formula  space group  method  formation energy per P atom by the RPA [eV]
BeBP2  #122  derived from the RPA on formation and cohesion (on PBEsol's orbitals)  -0.36